Simulation summary

- tetragonal Nb₄W₅ intermetallic [I4/mmm, #139], +3.6% [110] uniaxial strain, lateral dimensions fixed: r²SCAN average nearest-neighbor distance 2.761 Å, shortest center-to-vertex distance in the Nb coordination polyhedron 2.751 Å, distance from niobium to the furthest atom in its first coordination sphere 3.412 Å